formula, case, method, remark, decadic logarithm of the reactive sticking coefficient at 300 °C in the absence of blocking by the layer
the reaction NH3* → NH2* + H* on Mo(110) precovered with 4.5 N(CH3)2 per nm², 1.12 nm² cell, harmonic transition-state theory on optB88-vdW//rev-vdW-DF2, "the same calculation in rev-vdW-DF2 missed its lab check on clean surfaces' barriers; the barrier may be too high, as the path starts above the reactants' lowest state; the layer rearranges into a higher form than its reference, and a lower one may exist; any barrier to entering the layer is left out", -4.3
elementary step HCHO* → CH₂* + O* on EtCp-covered Ru(0001) (1.9 EtCp nm⁻²), 1.59 nm² of surface per periodic cell, harmonic transition-state theory on optB88-vdW//rev-vdW-DF2, the same calculation in rev-vdW-DF2 missed its lab check on clean surfaces' barriers; any barrier to entering the layer is left out, -0.3